Simulation summary

According to ωB97M-V//ωB97X-D3(BJ), the gas-phase dissociation Si(SiMe3)Cl3⁻ → Si(SiMe3)Cl2 + Cl⁻ (remark: not checked against measurements) has a dissociation energy at 0 K of 1.48 eV.